Simulation summary

ordered Sc0.25Al0.75N [P-43m, no. 215] / WC / energy of mixing ΔE_mix (reference states: AlN and ScN, both in space group F-43m): 73.91 meV/atom